DFT results

Compound  Space group  Functional  Remark  Heat of formation [eV/atom]
barium tin telluride (BaSn₂Te₃)  Pmc2₁  BEEF-vdW  doubtful: it includes the strain energy of another functional's geometry  -0.8